Crystal & Case & Theory & Remark & A$_{iso}$(⁵⁷Fe) [MHz] & Iron-57 axial hyperfine constant (A∥ − A$_{iso}$)/2 [MHz] \\
\hline
β-gallium oxide & iron-lithium pair (Fe$_{Ga}$–Li$_{Ga}$), charge -2, spin 5/2, on the Ga site with 6 O at a mean 2.00 Å and the Ga site with 6 O at a mean 2.00 Å, about C1 symmetry, nucleus: Fe with 6 O at 1.86 to 2.24 Å, part of the defect and with the most spin & PBEsol on HSE06 geometries & transition-metal guests' couplings missed their lab check; the orbital term is left out, and may be large & -16.3 & 0.17 \\
Si (silicon) & gold-iron pair (Au$_{Si}$–Fe$_{i}$), charge +1, spin 1, about Cs symmetry, nucleus: Fe with 9 Si at 2.42 to 2.86 Å and 1 Au at 2.59 Å, part of the defect and with the most spin & HSE06 & transition-metal guests' couplings missed their lab check; may be spin-contaminated; the orbital term is left out, and may be large & -13.2 & 3.71 \\
GaN (gallium nitride) & iron-tin pair (Fe$_{Ga}$–Sn$_{Ga}$), charge 0, spin 2, about Cs symmetry, nucleus: Fe with 4 N at 2.00 to 2.10 Å, part of the defect and with the most spin & r2SCAN on HSE06 geometries & transition-metal guests' couplings missed their lab check; the orbital term is left out, and may be large & -9.42 & 4.75 \\
AlN (aluminum nitride) & iron-for-aluminum substitution, charge -1, spin 2, about Cs symmetry, nucleus: Fe with 4 N at 2.02 to 2.08 Å, part of the defect and with the most spin & PBEsol on HSE06 geometries & transition-metal guests' couplings missed their lab check; not a gapped ground state in this method; the orbital term is left out, and may be large & -11.5 & 3.48 \\